compound, space group, functional, "energy of mixing ΔE_mix (reference states: Sb6TeO12 and Lu6TeO12, both in space group R-3) [meV atom⁻¹]"
Lu3Sb3TeO12, P1, r2SCAN+D3(BJ), 39.80